| Crystal | Space group | Case | Theory | Remark | Result |
|---|---|---|---|---|---|
| BaSn$_{2}$Te$_{3}$ | P$\bar{3}$m1 | uniaxially strained by +2.4% along [0001], zero transverse strain | GLLB-SC | - | calculated VBM–CBM gap 1.23 eV |
| ZrTaSn2S8 | P2/m | - | SCAN+rVV10 | - | electronic density of states near the Fermi level (within about 0.4 eV) 0.196 states/eV per atom |
| Fe5PtPd3Ni | P4mm | -1.5% biaxial strain in the (100) plane | DFT-PBEsol | - | net spin moment 1.61 Bohr magnetons per atom |
| Pt5Ru2Al7 | Cmmm | - | DFT-r2SCAN | - | calculated VBM–CBM gap 0.00 eV |
| t-O$_{2}$Zr | - | strained +1.5% in shear between [001] and [110] | WC | - | elastic strain energy 0.367 meV/atom; τ 0.686 GPa |
| As$_{2}$Ga$_{2}$InN | Imm2 | - | DFT-r2SCAN | - | atomic volume 20.0 Å³ per atom |
| O$_{8}$Sr$_{3}$V$_{2}$ | C2 | biaxially strained by +0.8% in the (001) plane | DFT-PBEsol | - | distance from vanadium to the furthest atom in its first coordination sphere 1.720 Å; (001) out-of-plane strain -0.506 % |
| CoIn$_{5}$Pd$_{4}$ | P4/mmm | - | DFT-r2SCAN | - | electronic density of states near the Fermi level (within about 0.2 eV) 0.342 states/eV per atom; spin polarization P close to the Fermi level -14.82 %; highest spin moment of any atom 1.228 Bohr magnetons |
| PbH3Br | Cmc21 | - | DFT (LDA) | - | atomic volume 17.0 Å³ per atom |
| MnVCo3Ni3 | Amm2 | - | PET-OMat-S (machine-learned potential) | without LO-TO splitting | maximum zone-center phonon frequency (no LO-TO splitting) 277 cm-1 |
| HfPdAu | I4mm | - | BEEF-vdW | - | atomic volume 18.1 Å³ per atom |
| CrWP8 | C2 | - | MS-PBEl | - | electronic density of states near the Fermi level (within about 0.2 eV) 0.116 states/eV per atom |
| Al$_{7}$P$_{4}$Sb$_{3}$ | R3 | biaxially strained by -2% in the (11$\bar{2}$0) plane | PET-OMat-S (machine-learned potential) | - | atomic volume 23.7 Å³ per atom |
| C$_{10}$HgMn$_{2}$O$_{10}$ | P$\bar{1}$ | ε$_{biax}$ = +4.5% in the (010) plane, all other strains zero | GW (G0W0@r2SCAN) | - | calculated VBM–CBM gap 4.62 eV |
| BiCl$_{4}$Cu$_{2}$S$_{2}$Sb | Amm2 | - | DFT (LDA) | doubtful | harmonic average of the effective mass of holes over crystal directions 1.132 m₀ |
| Ge$_{2}$NbSi$_{2}$W | C2/m | P = 2.5 GPa | DFT-PBEsol | - | electronic density of states near the Fermi level (within about 0.2 eV) 0.256 states/eV per atom |